Simulation summary

Calculations on Rb2NpO4 (I4/mmm, No. 139) with r²SCAN+U yield a mass per unit volume of 6.01 g/cm3.
With r²SCAN+rVV10, we obtain for BaGe2Te5 (R32, No. 155) a mass per unit volume of 5.14 g/cm3, an E_hull (compound itself excluded from the hull) of 73 meV atom⁻¹ and an E_coh per atom of 3.36 eV atom⁻¹.
With r²SCAN, we obtain for Nd14Cu2P6S7 (Pmmm) (remark: 4f levels left out) a calculated band gap Eg of 0.00 eV.
Calculations on Ba2Sn (P63/mmc, No. 194) with HSE06 with spin-orbit coupling yield a bandgap calculated using HSE06 with SOC of 0.00 eV, a signed inversion gap at the HSE06 level (positive if normal, negative if inverted) of -0.90 eV and a topologically nontrivial band gap calculated with HSE06 of 0.00 eV.
With vdW-DF-cx, we obtain for Mo2Os2N (P63/mmc, No. 194) a heat of formation of -0.32 eV atom⁻¹.
With phonons at Γ and the response to a field (r²SCAN), we obtain for MgTe2 (Pnnm) (temperature: 900, bands: hse06, carriers: electrons, doping: 19) a DC dielectric constant specified in the AMSET settings of 12.4 and an effective polar optical phonon energy of 30 meV.
With strained cells' levels (r²SCAN, without spin-orbit coupling), we obtain for CuZn2Au3Si2Te8 (P2) a DP constant for holes of 0.7 eV.
With optB86b-vdW, we obtain for α-germanium monosulfide a mass per unit volume of 4.26 g/cm3 and an E_hull (compound itself excluded from the hull) of 11 meV atom⁻¹. In experiments on it, the density is 4.24 g/cm³ (orthorhombic).